When OH adsorbed on Ir(111) precovered with 11.6 F per nm² (1.03 nm² cell) is calculated with rev-vdW-DF2, the net Bader charge of the adsorbate is -0.28 e, the ΔΦ (after minus before adsorption) is -0.16 eV and the wavenumber of the stiffest harmonic adsorbate mode is 3006 cm⁻¹.

When a Ga vacancy with added H near the interface of amorphous SiO2 on amorphous InGaZnO4 (model 2) (2.4 Å from interface 1 on the amorphous InGaZnO<sub>4</sub> side) is calculated with HSE06 hybrid DFT (remark: one site in one model; the defect moves or rebonds away from this site; includes a wider rearrangement of the stack; its depth differs with its charge; not checked against measurements), the binding energy of H relative to a free H atom (positive if bound), charge state -1 before and after binding is 3.72 eV.

We ran PBEsol ΔSCF on r²SCAN+rVV10 geometries on a surface Mo atom (bonded to H, 2 O and 10 Mo; 1.1 Å below the adsorbate-free surface's top heavy atom) beside reacted B2H6 (split into B2H5 (on Mo and O) and H (on Mo)) on (110) surface of molybdenum with a 2×1 superstructure of oxygen in threefold hollows at half-monolayer coverage (adsorbed at a surface density of 0.89 × 10¹⁴ per cm²) (remark: its lab check passed, but had no case like this; other products may be lower) and found that its Fermi-referenced Mo 3d5/2 XPS binding energy calibrated to a single measured peak is 228.25 eV and its Mo 3d5/2 chemical shift referenced to the substrate's own Mo 3d5/2 line is 0.35 eV.

We ran rev-vdW-DF2 on the reaction Al(acac)(CH3)* → Al(CH3)* + acac* on Al-terminated RuAl(100) (acac: acetylacetonate) (remark: this method missed its lab check) and found that its E<sub>TS</sub> − E<sub>IS</sub>, with the adsorbed reactant as initial state is 2.23 eV.

We ran ωB97M-V//ωB97X-D3(BJ) on the CoS⁺ + S + 2e⁻ channel in electron ionization of gaseous CoS<sub>2</sub> (remark: not checked against measurements; a ground state's spin is unsure) and found that its thermochemical threshold at 0 K is 10.92 eV.

We ran r²SCAN+rVV10 on a Ti atom (in Cl2Ti; bonded to 2 Cl, and to 3 O of the surface) of the adsorbed product of the step O-H* + O-TiCl3* → (O)2TiCl2* + HCl (earlier: TiCl4 binds at O-H and loses Cl as HCl) on α-Al<sub>2</sub>O<sub>3</sub> (0001) (hydroxylated, bridging OH: 15.3 nm⁻²) (adsorbed at a surface density of 0.73 × 10¹⁴ per cm²) (remark: the product may have lower forms) and found that its internuclear distance of the titanium-chlorine bond is 2.31 Å, its closest Ti–O contact distance to the surface is 1.74 Å, its largest Ti(adsorbate)–O(surface) bond distance is 2.16 Å and its z − z(top heavy atom of the adsorbate-free surface) is 1.2 Å.

When an O atom (bonded to 1 In, 1 Ga and 1 Zn at 1.81 to 2.08 Å) in amorphous phase of In-Ga-Zn-O with 3:2:1 cation stoichiometry (melt-quench model no. 1, without defects) is calculated with HSE06 on r²SCAN geometries (remark: such values missed their lab check; a learned potential made the glass), the ¹⁷O NMR quadrupolar coupling parameter C_Q is 4.34 MHz.

When Si–O bond cleavage in Si(OH)<sub>3</sub>-OSiH<sub>3</sub> (a cluster model of SiO<sub>2</sub>) by HF<sub>2</sub>⁻ in aqueous solution (1 further explicit water, etchant at 1 mol/L, associative path) is calculated with ωB97M-V/SMD//B3LYP-D4 (remark: this method missed its lab check; with so few waters the separated reactants lie too high, so the etchant seems too reactive), the gas-phase ΔE<sub>el</sub> part of the activation Gibbs energy at 25 °C is -101.4 kJ mol⁻¹, the implicit-solvent correction to the activation free energy at 25 °C is 73.5 kJ mol⁻¹, the zero-point energy contribution to the Gibbs free energy of activation at 25 °C is 13.7 kJ mol⁻¹, the ΔH<sub>therm</sub> contribution to ΔG‡(25 °C) is -2.4 kJ mol⁻¹ and the −TΔS contribution to ΔG‡ at 25 °C is 55.0 kJ mol⁻¹.

When germanium at the silicon position (GeSi) in RhSi (Pnma, orthorhombic) is calculated with PBEsol + defect scattering theory (remark: not checked against measurements; only the initial slope, as a whole at.% may add far less), the Δρ<sub>0</sub>,avg/c in the dilute limit is 9.21 μΩ cm per at.%.

We ran ωB97M(2)//PBE0-D3(BJ) on the gas-phase reaction ReBr(CO)5 → ReBr(CO)4 + CO (remark: not checked against measurements) and found that its bond dissociation enthalpy (BDE) at 298 K is 134.8 kJ mol⁻¹.

When random substitution of rhodium by chlorine in RhAl (Pm-3m, cubic) (Rh-site fraction 12%, overall site fraction 6.1/100) is calculated with DFT (PBEsol) (remark: many defects may have changed form on relaxing), the ρ<sub>calc</sub> is 7.36 g/cc and the volume change relative to the perfect crystal with the same number of lattice sites (uncertainty at least 0.5 percentage points) is 4.6 %.

When an In atom (bonded to 3 O of the surface) of the adsorbed product of the step O-H* + (O)2InMe* → (O)3In* + CH4 (earlier: InMe3 binds at O-H and loses Me as CH4, then the grafted group loses Me as CH4 to another O-H) on am-SiO<sub>2</sub> with a surface OH concentration of 4.1 per nm² (adsorbed at a surface density of 0.69 × 10¹⁴ per cm²) is calculated with PBEsol ΔSCF on r²SCAN+rVV10 geometries (remark: not checked against measurements; one small patch, and a learned potential made the glass; the surface is metastable, as it has a lower form; the product may have lower forms), the In 3d5/2 core-level shift vs. In bonded to 3 C in gas-phase TMIn is 1.63 eV.